InAl3P4 (P-43m), vanadium (V, which isn't a vacancy) on In's site, an ordered alloy | DD-RSH-CAM | distance from the V atom to its nearest neighbour, P (charge 0) 2.42 Å | displacement of the V atom from the lattice site (charge 0) 0.01 Å | distance from the V atom to its nearest neighbour, P (charge -1) 2.47 Å | displacement of the V atom from the lattice site (charge -1) 0.11 Å